DFT results

At the GGA-PBEsol level, substitutional Ni ($\mathrm{Ni_{Pt}}$) in cubic Pt (platinum) in Fm-3m, #225 (x_Ni = 12.5%) (remark: doubtful) shows a net spin magnetisation per cell of 2.03 Bohr magnetons.